HSE06 run on MgZnAl4O8 (R3m), substitutional F on the O site (FO) (next to 2 Al, 1 Mg and 1 Zn), 1 in 16 (remark: doubtful: it includes the strain energy of another functional's geometry) finished: substitution energy = 2.7 eV
PBEsol run on rhombohedral BaTiO3 (R3m), substitutional Rb on the Ba site (RbBa), 1 in 9 (remark: doubtful) finished: net spin moment of the cell = 0.970 μB
HSE06 run on CuZnP2O7 (C2/c) finished: computed band gap = 3.6 eV
r2SCAN run on TaPd (P4/nmm), substitutional Bi on the Ta site (BiTa), 1 in 16 finished: lattice constant a = 3.297 Å, lattice constant c = 6.090 Å, mean distance from the doped site to its 14 nearest neighbours = 3.035 Å, change in volume per atom = 0.970 %
r2SCAN run on MgInSnBi (P4mm) finished: lattice constant a = 3.462 Å, lattice constant c = 8.990 Å, density = 7.196 g/cm³, mean distance to the nearest neighbour = 3.209 Å, shortest distance between two atoms = 3.134 Å
LDA run on Hg4SiSe6 (Cc), neutral missing Se atom (VSe) (site 4 of 6), 44-atom cell, from the pure elements (remark: doubtful: it includes the strain energy of another functional's geometry) finished: defect formation energy = 1.5 eV
r2SCAN+D3(BJ) run on TaSnS2Se2 (P-3m1) finished: lattice constant a = 3.580 Å, lattice constant c = 12.13 Å
LDA run on La6CN2 (P-1), (001) surface, 8.3 Å film (remark: doubtful: it includes the strain energy of another functional's geometry) finished: surface energy = 0.8 J/m²